Computed values

According to r2SCAN, an O vacancy in a stack of orthorhombic Hf0.5Zr0.5O2 between W(001) electrodes (4.0 Å from the surface atomic plane of the electrode at interface 2, on an orthorhombic Hf0.5Zr0.5O2 site coordinated to 1 Hf and 2 Zr, areal concentration 7.5×10¹³ cm⁻²) (remark: one site in one model) has a minimum Zr–Hf separation across the vacancy of 3.18 Å.